Computed values

When an indium–indium defect pair (In_Sn–In_Sn) in tetragonal rutile SnO2 (ground-state configuration in each charge state) is calculated with HSEsol (remark: not checked against measurements), the (0/-) CTL above the VBM is 0.53 eV, the pressure coefficient of the energy separation from the VBM up to the (0/-1) level is -3 meV/GPa and the d[E_C − ε(0/-1)]/dP is 57 meV/GPa.